Computed values

We ran ωB97X-D3(BJ) on gaseous AlF2(NH2)⁻ (doublet, anion of: amidodifluoroaluminium) and found that its zero-point energy EZP is 0.792 eV, its ω_min (harmonic) is 88 cm-1 and its highest vibrational frequency in the harmonic approximation is 3628 cm-1.